Calculated properties

1. amorphous SiO2 with 4.1×10¹⁴ OH/cm², reaction [C4H12NSi]* + Ru(acac)2(CO)2 → [C4H12NSi]Ru(acac)2(CO)* + CO (Ru(acac)2(CO)2 = bis(acetylacetonato)dicarbonylruthenium) at a full inhibitor layer of bis(dimethylamino)dimethylsilane (bound by SiMe2(NMe2)2 + H* → SiC4H12N* + C2H7N; 2.1 per nm²), surface cell area 1.45 nm²: ωB97M-V//r2SCAN+rVV10 (remark: not checked against measurements; one patch of a glass that a learned potential made; the slab has a lower form) saddle-point energy relative to the isolated reactants 0.99 eV, E_TS − E_IS, with the adsorbed state as initial state (IS) 1.86 eV, reaction energy with the products still adsorbed, referenced to the separated reactants -0.31 eV, energy of the separated products relative to the separated reactants -0.11 eV
2. clean TiN(100), reaction [C4H9S]* + Ru(dmbd)(CO)3 → [C4H9S]Ru(dmbd)(CO)2* + CO (Ru(dmbd)(CO)3 = tricarbonyl(2,3-dimethylbutadiene)ruthenium) at a full inhibitor layer of butanethiol (bound by BuSH → C4H9S* + ½ H2; 5.6 per nm²), surface cell area 1.78 nm²: r2SCAN+rVV10 (remark: not checked against measurements; from a constrained structure, not a true saddle; the reference layer relaxed to a lower form) saddle-point energy relative to the isolated reactants 4.68 eV
3. amorphous HfO2 with 6.7×10¹⁴ OH/cm², reaction Hf(NMe2)4 → HfC8H24N4(H)* (in which the surface's O-H bond parts, with what it took from the surface in brackets; Hf(NMe2)4 = tetrakis(dimethylamido)hafnium) at a full inhibitor layer of hexanethiol (bound by HexSH + OH* → C6H13S* + H2O; 4.2 per nm²), surface cell area 1.19 nm²: rev-vdW-DF2//r2SCAN+rVV10 (remark: not checked against measurements; one patch of a glass that a learned potential made) saddle-point energy relative to the isolated reactants 1.44 eV, E_TS − E_IS, with the adsorbed state as initial state (IS) 2.07 eV, ΔE_TS, inhibited minus uninhibited surface, each at its best site 3.31 eV
4. amorphous Al2O3 with 7.2 OH per nm², reaction O-H* + Ru(EtCp)2 → O-Ru(EtCp)* + EtCpH (Ru(EtCp)2 = bis(ethylcyclopentadienyl)ruthenium) at a full inhibitor layer of (dimethylamino)trimethylsilane (bound by SiMe3(NMe2) + H* → SiC3H9* + C2H7N; 2.7 per nm²), 1.11 nm² cell: r2SCAN+rVV10 (remark: not checked against measurements; a higher saddle may lie on the way; from a constrained structure, not a true saddle; one patch of a glass that a learned potential made; the slab has a lower form) saddle-point energy relative to the isolated reactants 2.77 eV, E_TS − E_IS, with the adsorbed state as initial state (IS) 3.53 eV, ΔE_TS, inhibited minus uninhibited surface, each at its best site 1.90 eV
5. bare W(110), reaction HfCp(NMe2)3 → Hf(C5H5)(NMe2)2* + NMe2* (HfCp(NMe2)3 = (cyclopentadienyl)tris(dimethylamido)hafnium) at a full inhibitor layer of ethanol (bound by EtOH → C2H5O* + ½ H2; 6.7 per nm²), less one molecule per cell,, 1.48 nm² cell: r2SCAN+rVV10 (remark: not checked against measurements; a higher saddle may lie on the way; an unconfirmed saddle; the reference layer relaxed to a lower form) saddle-point energy relative to the isolated reactants 2.58 eV, E_TS − E_IS, with the adsorbed state as initial state (IS) 3.38 eV, ΔE_TS, inhibited minus uninhibited surface, each at its best site 5.54 eV
6. amorphous Si3N4 film surface with NH2 and NH site densities of 4.3 and 4.3 nm⁻², respectively, reaction MoOF4 → MoOF3* + F* at a full inhibitor layer of acetic acid (bound by AcOH + NH2* → C2H3O2* + NH3; 4.3 per nm²), surface cell area 1.16 nm²: r2SCAN+rVV10 (remark: not checked against measurements; from a constrained structure, not a true saddle; its edge-sharing tetrahedra may be unusually reactive; one patch of a glass that a learned potential made; the slab has a lower form; the true top may be higher) saddle-point energy relative to the isolated reactants -0.16 eV, E_TS − E_IS, with the adsorbed state as initial state (IS) 1.11 eV, ΔE_TS, inhibited minus uninhibited surface, each at its best site 0.30 eV
7. bare Ru(0001), reaction Hf(NO3)4 → HfN4O12* (with its ring open) at a full inhibitor layer of butanethiol (bound by BuSH → C4H9S* + ½ H2; 5.7 per nm²), less one molecule per cell,, 1.57 nm² cell: rev-vdW-DF2//r2SCAN+rVV10 (remark: not checked against measurements; from a constrained structure, not a true saddle; the inhibitors move aside, over an unknown barrier; the top may be a constrained point on the way into the layer) saddle-point energy relative to the isolated reactants -0.60 eV
8. pristine Cu(111), reaction [C2H5S]* + HfCp(NMe2)3 → NMe2* + [C2H5S]Hf(C5H5)(NMe2)2 (HfCp(NMe2)3 = (cyclopentadienyl)tris(dimethylamido)hafnium) at a full inhibitor layer of ethanethiol (bound by EtSH → C2H5S* + ½ H2; 6.1 per nm²), less one molecule per cell,, surface cell area 1.48 nm²: rev-vdW-DF2//r2SCAN+rVV10 (remark: not checked against measurements; from a constrained structure, not a true saddle) saddle-point energy relative to the isolated reactants 2.22 eV, E_TS − E_IS, with the adsorbed state as initial state (IS) 2.80 eV
9. hydroxylated monoclinic ZrO2(-111), with 4.5 bridging OH per nm², reaction O-H* + MoO2Cl2 → O-MoO2Cl* + HCl at a full inhibitor layer of aniline (bound by aniline + OH* → C6H6N* + H2O; 2.3 per nm²), 1.33 nm² cell: HSE06-D3(BJ)//r2SCAN+rVV10 (remark: not checked against measurements; from a constrained structure, not a true saddle; the products lie above the transition state) saddle-point energy relative to the isolated reactants -0.71 eV, ΔE_TS, inhibited minus uninhibited surface, each at its best site 1.62 eV
10. In2O3 with an amorphous structure, reaction In-O + H2O → In-OH + H-O of one molecule with one In-O bond, one representative bond of length 2.23 Å between the attacked In (bound to 6 O) and the departing O (bound to 4 In, at 101°, 103° and 114° to the bond): r2SCAN+rVV10 (remark: barely checked against measurements; a learned potential made the glass; other bonds change too; probably about 0.2 eV too low, to judge by coupled cluster on molecules; the search is unsure in glasses with a metal; includes a lasting rearrangement of the glass) relative TS energy ΔE_TS (w.r.t. the gas-phase reactant and guest-free glass) 1.25 eV
11. Zn2SiO4 with an amorphous structure, reaction Zn-O + H2O → Zn-OH + H-O of one molecule with one Zn-O bond, one representative bond of length 1.96 Å between the attacked Zn (bound to 4 O) and the departing O (bound to 1 Si and 2 Zn, at 113° and 121° to the bond): rev-vdW-DF2 on r2SCAN+rVV10 geometries (remark: barely checked against measurements; a learned potential made the glass; other bonds change too; probably about 0.2 eV too low, to judge by coupled cluster on molecules; the search is unsure in glasses with a metal) relative TS energy ΔE_TS (w.r.t. the gas-phase reactant and guest-free glass) 1.07 eV, transition-state energy above the molecule's lowest state beside the bond 1.14 eV
12. bare Mo(110), reaction HfCl4 → HfCl4* (between the inhibitors) at a full inhibitor layer of trimethoxy(propyl)silane (bound by Si(nPr)(OMe)3 → SiC5H13O2* + CH2O* + ½ H2; 2.0 per nm²), less one molecule per cell,, 1.54 nm² cell: optB88-vdW//r2SCAN+rVV10 (remark: not checked against measurements; the top may be a constrained point on the way into the layer) saddle-point energy relative to the isolated reactants -0.61 eV, E_TS − E_IS, with the adsorbed state as initial state (IS) 1.81 eV